Calculated properties

LiNi2IO6 (R3, no. 146)
functional: PBEsol
magnetic moment: 0.0 Bohr magnetons per atom

ordered In0.5Al0.5Sb0.25As0.75 (P-4m2, no. 115), +1.5% [001] uniaxial strain, lateral dimensions fixed
functional: MACE-MPA-0 (machine-learned potential)
remark: without LO-TO splitting
highest Γ-point phonon frequency: 313 1/cm

Ti2CSn (R-3m, no. 166)
functional: r²SCAN+SOC
E_form: -0.8 eV per atom

AuCuSi (F-43m)
functional: r2SCAN
density of states within about 0.2 eV of the Fermi energy: 0.346 states/eV per atom
mean magnitude of the group velocity on the Fermi surface: 11.61 10⁵ m/s
polarization-averaged intraband plasma energy: 8.894 eV
orientation-averaged ρλ product: 7.339 10⁻¹⁶ Ω m²

MnCo2Al3 (P4/mmm)
functional: r2SCAN
remark: doubtful; without LO-TO splitting
highest Γ-point phonon frequency: 417 1/cm

ScZrP2 (I41/amd)
functional: HSE06
remark: doubtful: it includes the strain energy of another functional's geometry
E_form: -1.6 eV per atom

ordered Mg0.25Cd0.5Zn0.25Se (Amm2, no. 38)
functional: PBEsol
polycrystalline transverse sound velocity: 1.870 km s⁻¹
elastic Debye temperature θD: 211.1 K

SrPdAs (P63/mmc, no. 194)
functional: r²SCAN+SOC
density of states within about 0.2 eV of the Fermi energy: 0.638 states/eV per atom

In4Al2NSbAs4 (Pm)
functional: r²SCAN+D4
remark: doubtful: it includes the strain energy of another functional's geometry
E_form: -0.3 eV per atom

ZrVRu2 (P4/mmm)
functional: PBEsol
remark: doubtful
polarization-averaged intraband plasma energy: 4.391 eV
basal-plane Drude plasma energy ħω_p: 4.370 eV
Drude plasma energy ħω_p along the c axis: 4.433 eV

LaH2I (R-3m)
functional: PET-MAD-S 1.6+D3(BJ) (machine-learned potential)
lowest zone-centre optic mode frequency (negative when imaginary): 35.68 1/cm

PtIn2 (Fm-3m, no. 225), shear strain of +4.5% between the [110] and [001] directions
functional: HSE06
calculated band gap: 0.0 eV

RhCu2Al4 (Cmmm, no. 65)
functional: LDA
E_form: -0.5 eV per atom

fluorite-type silicon(IV) oxide
functional: LDA
E − E(P41212): 1092 meV per atom

AgNiP (P4/nmm, no. 129), at the lattice parameters of MgNiP
functional: PBEsol+DMFT
calculated band gap: 0.0 eV

TiNiSi4 (R-3m)
functional: PET-OMat-S (machine-learned potential)
mean atomic volume: 15 A^3/atom

Hf2ZnIn (P4/mmm, no. 123)
functional: PET-OMAD-S (machine-learned potential)
maximum phonon frequency at Γ (simulation cell): 196.5 1/cm

Sn2C3Si3 (Cmm2, no. 35)
functional: HSE06
density of states within about 0.2 eV of the Fermi energy: 0.246 states/eV per atom

PbCl4 (C2/c), at 3 GPa
functional: LDA+SOC
calculated smallest valence-to-conduction band gap at the same k-point: 1.131 eV

ordered KAgCdSe1.5S0.5 (P1, no. 1)
functional: r2SCAN
mean atomic volume: 29 A^3/atom

La6Sb2Bi3As (C2, no. 5)
functional: r2SCAN
density of states within about 0.4 eV of the Fermi energy: 0.125 states/eV per atom
maximum phonon frequency at Γ (simulation cell): 144.2 1/cm
E_mix (ref. La3SbAs2 and La3SbBi2, both Immm): 10.31 meV per atom

Mg5HgS2Te4 (P3m1, no. 156)
functional: PET-OMat-S (machine-learned potential)
shear modulus (VRH average): 12.41 GPa
polycrystalline Young's modulus (Hill): 33.61 GPa
elastic stiffness constant C11: 55.43 GPa
elastic stiffness constant C12: 30.73 GPa
elastic stiffness constant C13: 29.16 GPa
elastic stiffness constant C33: 55.07 GPa

NaNbOCl4 (C2)
functional: HSE06+D3(BJ)
mean atomic volume: 22 A^3/atom

InGaAl4P2Sb4 (Cm, no. 8)
functional: r2SCAN
conduction-band effective mass: 0.20 m_e

BaCuZnGa (R3m, no. 160)
functional: r2SCAN
density of states within about 0.2 eV of the Fermi energy: 0.576 states/eV per atom
mean magnitude of the group velocity on the Fermi surface: 4.613 10⁵ m/s

RaPbSO6 (P312, no. 149)
functional: PBEsol
calculated band gap: 1.3 eV

CdSnGe2P4 (I-4, no. 82)
functional: TPSS
calculated band gap: 0.0 eV

KPN2 (Fd-3m, no. 227)
functional: HSE06
density ρ: 3.215 g/cm3
average nearest-neighbor distance: 1.969 Å
cell parameter a: 7.400 Å
average distance from the K site to its 20 nearest neighbors: 3.123 Å

Sc3SiTeSe (Imm2, no. 44)
functional: r2SCAN
density of states within about 0.4 eV of the Fermi energy: 0.377 states/eV per atom
maximum phonon frequency at Γ (simulation cell): 352.4 1/cm
E_mix (ref. Sc3SiSe2 and Sc3SiTe2, both Immm): 21.87 meV per atom

Hf3CO2 (Immm, no. 71)
functional: MACE-MPA-0 (machine-learned potential)
mean atomic volume: 12 A^3/atom

Rb4SnPbAs4 (I222, no. 23)
functional: PBEsol
E_form: -0.3 eV per atom

Au2Al3 (P-3m1)
functional: HSE12s
calculated band gap: 0.0 eV